Computed values

| Crystal | Space group | System | Functional | Remark | Substitution energy [eV] |
|---|---|---|---|---|---|
| rock-salt lithium chloride | Fm3̄m, no. 225 | magnesium-for-lithium substitution (Mg_Li), substituted fraction x = 1/16 | LDA | doubtful: it includes the strain energy of another functional's geometry | 3.22 |
| wulfenite (lead molybdenum oxide) | I4₁/a, no. 88 | tungsten-for-molybdenum substitution (W_Mo), substituted fraction x = 1/4 | r²SCAN | doubtful | -0.66 |
| ordered In₀.₅Al₀.₅P₀.₅As₀.₅ | Pmm2, no. 25 | magnesium-for-aluminum substitution (Mg_Al), substituted fraction x = 1/8 | PBEsol | doubtful | 0.70 |
| SnGe5Si2 | P3m1 | P substituting for Sn, 1 in 4 | r²SCAN | - | 0.14 |
| Bi₂Sb₄Se₂Te₇ | P1, no. 1 | tin-for-bismuth substitution (Sn_Bi) (next to 2 Se and 4 Te), substituted fraction x = 1/4 | PBEsol | doubtful | 0.01 |
| titanium | Fm3̄m, no. 225 | scandium on a lattice site (Sc_Ti), substituted fraction x = 1/27 | PET-OMat-S (machine-learned potential) | - | 0.40 |
| ilmenite-type manganese metagermanate | R3̄, no. 148 | boron-for-germanium substitution (B_Ge), substituted fraction x = 1/8 | r²SCAN | - | 0.01 |
| CdInAlO4 | R3m | Si substituting for Al, 1 in 4 | PET-OMAD-S (machine-learned potential) | - | 1.00 |
| cadmium gallium oxide spinel | - | aluminum-for-gallium substitution (Al_Ga), substituted fraction x = 1/8 | PET-OMat-S (machine-learned potential) | - | -2.78 |
| HfNb₃Al₂C₂ (hafnium niobium aluminum carbide) | P3m1, no. 156 | tantalum-for-niobium substitution (Ta_Nb) (site 2 of 3), substituted fraction x = 1/12 | AM05 | doubtful: it includes the strain energy of another functional's geometry | 0.01 |
| InGaPAs | R3m | S substituting for P, 1 in 7 | r²SCAN | doubtful | 0.27 |
| ordered In₀.₂₅Ga₀.₇₅S | P3m1, no. 156 | zinc-for-gallium substitution (Zn_Ga) (site 1 of 3), substituted fraction x = 1/12 | PBE+D3(BJ) | - | 0.85 |
| YSc₂N₃ (yttrium scandium nitride) | C2/m, no. 12 | gallium-for-scandium substitution (Ga_Sc), substituted fraction x = 1/10 | PBEsol | - | 4.40 |
| Si2CGe | R3m | B substituting for C, 1 in 7 | SevenNet-l3i5 (machine-learned potential) | doubtful: it relaxed to a cell whose proportions differ from the given one's by over 8% | -0.25 |
| ordered Cd₀.₅Zn₀.₅O | R3m, no. 160 | nitrogen-for-oxygen substitution (N_O) (next to 3 Cd and 1 Zn), substituted fraction x = 1/14 | PBE | - | 4.56 |
| MgY₂C₂ (magnesium yttrium carbide) | P6̄m2, no. 187 | gold-for-magnesium substitution (Au_Mg), substituted fraction x = 1/7 | MACE-MPA-0 (machine-learned potential) | - | -0.27 |
| alpha-trisilicon tetranitride | - | oxygen-for-nitrogen substitution (O_N) (site 4 of 4), substituted fraction x = 1/16 | PBEsol | - | 1.23 |
| cubic zirconium(III) nitride | - | titanium-for-zirconium substitution (Ti_Zr), substituted fraction x = 1/16 | MACE-MPA-0 (machine-learned potential) | - | 0.33 |
| Ta2Si | I4/mcm | Sc substituting for Ta, 1 in 16 | PBE | - | 0.00 |
| ordered Ga₀.₅In₀.₅P | C2/m, no. 12 | tellurium-for-phosphorus substitution (Te_P), substituted fraction x = 1/18 | r²SCAN | doubtful: it includes the strain energy of another functional's geometry | -0.18 |
| B2 ScAl | - | tungsten-for-scandium substitution (W_Sc), substituted fraction x = 1/16 | AM05 | doubtful: it includes the strain energy of another functional's geometry | 1.90 |
| cooperite (platinous sulfide) | - | nitrogen-for-sulfur substitution (N_S), substituted fraction x = 1/16 | rSCAN | doubtful: it includes the strain energy of another functional's geometry | 3.30 |
| SnGe3Se8 | P-4 | Bi substituting for Ge (site 1 of 2), 1 in 6 | r²SCAN | doubtful: it includes the strain energy of another functional's geometry | 1.20 |
| In₂AlAsSb₂ | P3m1, no. 156 | cadmium-for-aluminum substitution (Cd_Al), substituted fraction x = 1/4 | PBE | - | 0.16 |
| wurtzite GaN | P63mc | C substituting for N, under -0.75% of biaxial strain in the (0001) plane, 1 in 18 | MACE-MPA-0 (machine-learned potential) | - | 2.68 |
| NbGeSb | P4/nmm | Pb substituting for Sb, 1 in 8 | PBEsol | - | 0.85 |
| Al4As3P | P-43m | Zn substituting for Al, 1 in 16 | PBE | - | 1.25 |
| ordered Hg₀.₂₅Cd₀.₂₅Zn₀.₅S | P3m1, no. 156 | copper-for-zinc substitution (Cu_Zn) (site 2 of 2), substituted fraction x = 1/8 | PBE+D3(BJ) | doubtful: it includes the strain energy of another functional's geometry | 1.74 |
| tetragonal lanthanum carbide | - | cerium-for-lanthanum substitution (Ce_La), substituted fraction x = 1/8 | MACE-MPA-0 (machine-learned potential) | - | 0.24 |
| BiSbSe₂I₂ | Pmn2₁, no. 31 | tellurium-for-selenium substitution (Te_Se) (next to 1 Bi and 2 Sb), substituted fraction x = 1/8 | PBE+D3 | doubtful: it includes the strain energy of another functional's geometry | 0.37 |
| cubic barium metastannate | - | strontium-for-barium substitution (Sr_Ba), substituted fraction x = 1/8 | PET-OMat-S+D3(BJ) (machine-learned potential) | - | 0.04 |
| TaNbO₅ (tantalum niobium oxide) | P2/m, no. 10 | phosphorus-for-oxygen substitution (P_O) (site 2 of 6), substituted fraction x = 1/20 | SevenNet-0 (machine-learned potential) | - | 4.49 |